According to rigid-ion Morse (force field), rhombohedral Mg2SnGeO6 in R3 (remark: without LO-TO splitting) has a highest zone-center phonon of 847 cm-1. At the DFT-r2SCAN level, orthorhombic Ga2AlAs2Sb in Imm2 (+1.5% [100] uniaxial strain) shows a volume of 25.0 Å³/atom. At the GW (G0W0 from PBEsol) level, monoclinic ScGa2AlO6 in Cm shows a theoretical smallest direct gap of 5.266 eV. According to rev-vdW-DF2, cubic W (tungsten) in Im-3m has a bulk modulus of 322 GPa. In the lab, W (Im-3m) shows a bulk modulus of 311 GPa (293 K).